According to r2SCAN-D4//ωB97X-D3(BJ), an intermediate of the gas-phase ligand exchange Mo(CH2CHCH2)Cp(CO)2 + AlCl3 → Mo(CH2CHCH2)Cl(CO)2 + AlCpCl2 (singlet, with both the old and the new bonds) (remark: not checked against measurements) has a H(298 K) − ΣH(free reactants, 298 K) of -5.1 kJ mol⁻¹.
At the r2SCAN+rVV10 level, a Pbcn HfO₂ (100) slab in vacuum (6 cation layers) (indexed on a 4.9 × 5.7 × 5.2 Å cell, at +1.5% biaxial strain, bare) (remark: not checked against measurements) shows a cation layer 1–2 spacing (surface layer = 1, avg. of both sides) of 2.392 Å, a cation layer 2–3 spacing (surface layer = 1, avg. of both sides) of 2.405 Å and a cation layer 3–4 spacing (surface layer = 1, avg. of both sides) of 2.403 Å.
At the r2SCAN+rVV10 level, w-AlN:Gd with Gd at 8.33% of cation sites ((0001) film at +3% biaxial strain, one quasi-random Al44Gd4N48 cell, single domain) (remark: not checked against measurements) shows an e33 of 2.25 C/m², an e31 of -0.48 C/m², an e15 of -0.14 C/m² and an e31,eff of a substrate-clamped thin film of -1.39 C/m².
According to HSE06 ΔSCF on r2SCAN+rVV10 geometries, a Si atom (in Cl3Si; bonded to 3 Cl, and to O of the surface) of the adsorbed product of the step O-SiMe3* + SiCl4 → O-SiCl3* + SiMe3Cl (earlier: SiMe3(NMe2) binds at O-H and loses NMe2 as HNMe2) on α-cristobalite SiO₂(101) slab with single (Q3) silanols at a coverage of 4.9 nm⁻² (coverage 0.61 per nm²) (remark: not checked against measurements; the product may have lower forms) has a silicon 2p3/2 core-electron binding energy shift (ΔCEBE) from Si bonded to 4 Cl in gaseous SiCl₄ of -0.62 eV.
At the ωB97M-V//ωB97X-D3(BJ) level, the gas-phase dissociative electron attachment e⁻ + ZnH(NEt2) → Zn(NEt2) + H⁻ (remark: not checked against measurements) shows a thermochemical threshold at 0 K of 2.79 eV.
According to hybrid DFT (HSE06), a substitutional B impurity at the Zr site (BZr) in monoclinic zirconia (with the pure elements as reservoirs) (remark: a hybrid suits this metal reservoir poorly; not checked against measurements) has a defect formation energy E^f for a mid-gap Fermi level of 5.42 eV, an equilibrium charge state for a mid-gap Fermi level of -1 e and an energy of formation for net charge -1 with the electron chemical potential at the VBM of 8.06 eV.
At the B3LYP-D4/C-PCM with no outer waters level, [Ru(NH₃)₅(H₂O)]3+ (solvent: water) (octahedral, doublet) shows a highest vibrational wavenumber in the harmonic approximation of 3797 cm^-1.
According to HSE06 ΔSCF, an added As atom (bonded to 1 O at 1.83 Å and 2 Si at 2.38 to 2.39 Å; 0.5 Å into the Si from the Si/SiO2 interface at the channel's upper face) at a Si dangling bond (backed by two Si and one O) with As in place of the Si (charge 0; 0.5 Å into the Si from the Si/SiO2 interface at the channel's upper face) in a stack of HfO2/SiO2 on Si(001) (remark: atoms' shifts narrowly missed their lab check; one small model of the interface) has a difference of the As 3d binding energy from that of gaseous AsH3 (the solid's counted from the valence band maximum of Si, and the gas's from the vacuum level) of -7.34 eV.
At the PBEsol (partly with r2SCAN force constants) + T-matrix and Boltzmann transport level, a substitutional Sb impurity at the Si site (SbSi) in zincblende Ge₀.₅Si₀.₅ (space group F4̄3m) (ordered model, charge +1, no free-carrier scattering, 1e20 defects/cm³) (remark: the same calculation in r2SCAN missed its lab check on dopants that give free carriers; the real, disordered material conducts heat much less well) shows a mean inverse phonon lifetime at 0.5 THz from the defect mass difference alone of 0.021 ns⁻¹, a mean inverse phonon lifetime at 1 THz from the defect mass difference alone of 0.43 ns⁻¹, a mean inverse phonon lifetime at 1.5 THz from the defect mass difference alone of 4.0 ns⁻¹, a mean inverse phonon lifetime at 2 THz from the defect mass difference alone of 52 ns⁻¹, a mean inverse phonon lifetime at 3 THz from the defect mass difference alone of 29 ns⁻¹ and a mean inverse phonon lifetime at 4 THz from the defect mass difference alone of 23 ns⁻¹.
According to PBE0-D3(BJ)//ωB97X-D3(BJ), gas-phase dissociative attachment (e + GaCl₃(NH₃) → Cl + GaCl₂(NH₃)⁻, anion made up of weakly associated fragments) (remark: not checked against measurements) has a thermochemical threshold at 0 K of 2.10 eV.
At the rev-vdW-DF2 level, Ge_P point defect in unsupported 1L black phosphorus (remark: such values missed their lab check) shows a (0/−) defect level above the top of the valence band of 0.52 eV, a (0/−) defect level below the bottom of the conduction band of 0.26 eV and a vacuum-referenced (0/-1) charge transition level of -4.63 eV.
According to harmonic transition-state theory on optB88-vdW//rev-vdW-DF2, the surface reaction SiCl₂N(CH₃)₂_ads → N(CH₃)₂_ads + SiCl₂_ads on tetragonal WSi₂(112), Si termination (remark: the same calculation in rev-vdW-DF2 missed its lab check on barriers) has a log₁₀ of the forward rate constant k_f (s⁻¹) at 200 °C of 10.3, a log₁₀ of the forward rate constant k_f (s⁻¹) at 300 °C of 10.8, a log₁₀ of the forward rate constant k_f (s⁻¹) at 400 °C of 11.2 and a log10 of the site-normalized backward rate constant in s⁻¹ at unit coverages, 300 °C of 9.8.
At the dielectric-dependent range-separated hybrid r2SCAN level, S on Mo's site in free-standing monolayer MoS2 (2H) under 2% biaxial compression (remark: a charge is only barely stable) shows a thermodynamically stable charge state with the Fermi level at mid-gap of 0.00 e, a stable charge state, max. of 1 e and a minimum stable defect charge q_min of -2 e.
At the DFT (PBEsol) level, the Σ65 (740)[001] symmetric tilt grain boundary in diamond-cubic Si (remark: not checked against measurements) shows a W_sep of 2.52 J/m^2.
At the scalar-relativistic ωB97M-V level, a pair of neutral Ti and Y atoms in vacuum (lowest electronic state found, relative to the separate atoms) (remark: not checked against measurements) shows an interaction energy at a separation of 1.2 Å of 51.11 eV, an interaction energy at a separation of 1.3 Å of 32.87 eV, an interaction energy at a separation of 1.4 Å of 20.91 eV, an interaction energy at a separation of 1.5 Å of 12.90 eV, an interaction energy at a separation of 1.6 Å of 7.695 eV and an interaction energy at a separation of 1.8 Å of 2.452 eV.
According to DFT (r2SCAN), an O atom (bonded to 2 In and 2 Ga; 3.76 Å from the defect) at interstitial H (charge +1; as a hydroxyl; nearest metals Ga at 2.4 Å, Ga at 2.6 Å, In at 2.7 Å, In at 2.8 Å and In at 2.8 Å) in amorphous form of InGaZnO₄ (remark: such values missed their lab check; a learned potential made the glass) has a ¹⁷O C_Q of -2.53 MHz and a η_Q of 0.47.